DFT results

| Formula | Case | Functional | Remark | log10(k_rev/s⁻¹) at 300 °C, per site at unit coverages |
|---|---|---|---|---|
| dissociation of adsorbed BI into adsorbed B and I on Mo(110) | - | harmonic transition-state theory on r²SCAN+rVV10//rev-vdW-DF2 | the same calculation in rev-vdW-DF2 missed its lab check on barriers; no saddle was found on the path | 3.8 |
| NH* → H* + N* on Si-terminated tetragonal MoSi₂(112) | - | harmonic transition-state theory on optB88-vdW//rev-vdW-DF2 | the same calculation in rev-vdW-DF2 missed its lab check on barriers; the surface itself rearranges | 1.3 |
| surface reaction Si₂H₆(ads) + Cl(ads) → SiH₃SiH₂(ads) + HCl(ads) on Rh(111) bearing 4.0 preadsorbed Cl per nm² | in-plane cell area 1.01 nm² | harmonic transition-state theory on RPBE//rev-vdW-DF2 | an adsorbed state may be short-lived; a bond is so stretched that an adsorbate may be little more than its pieces; the path may rise further; only an estimate, as no saddle converged; further bonds break past the saddle | -2.4 |
| decomposition of surface-bound Zn(C₂H₅)Cl to surface-bound Zn(C₂H₅) and chlorine adatom on Ru(0001) | - | harmonic transition-state theory on RPBE//rev-vdW-DF2 | no saddle, as the path falls straight to the products; a reactant or product has no intact minimum | 4.1 |
| CH₃N* ⟶ CH₂N* + H* at the Si-terminated (011) facet of PtSi (lattice constants b < a < c) | - | harmonic transition-state theory on rev-vdW-DF2 | this method missed its lab check on barriers | 4.7 |